First-principles data

r²SCAN + T-matrix and Boltzmann transport run on 4H-carborundum, Sc incorporated on the Si sublattice (Sc_Si), defects of charge -1 on quasi-cubic Si sites of the 4H lattice, mean over crystal directions, ignoring scattering by free carriers (remark: this method missed its lab check on dopants that give free carriers; the defect's scattering is probably a little low) finished: κ_ph (T = 300 K, n_def = 1 × 10¹⁷ cm⁻³) = 427 W m⁻¹ K⁻¹, k_L (300 K, defect conc. 1e18 cm⁻³) = 417 W m⁻¹ K⁻¹, phonon thermal conductivity at 300 K and a defect density of 1 × 10¹⁹ cm⁻³ = 352 W m⁻¹ K⁻¹, κ_L at 300 K with 1 × 10²⁰ defects/cm³ = 214 W m⁻¹ K⁻¹, phonon thermal conductivity at 300 K and a defect density of 1 × 10²¹ cm⁻³ = 95.3 W m⁻¹ K⁻¹